Task: estimate the GGA-PBEsol result for LiAlSnS4 (No. 82).
Answer: ΔHf -0.88 eV atom⁻¹

Q: What does MACE-MPA-0 (machine-learned potential) give for ZnHfO3 (No. 161) (remark: doubtful)?
A: The ΔHf is -2.80 eV atom⁻¹.

Task: estimate the RPA@r²SCAN result for SnPtSSe3 (No. 156).
Answer: ΔHf -0.46 eV atom⁻¹

Q: What does LDA give for BaSrZn2O4 (No. 31)?
A: The ΔHf is -2.57 eV atom⁻¹.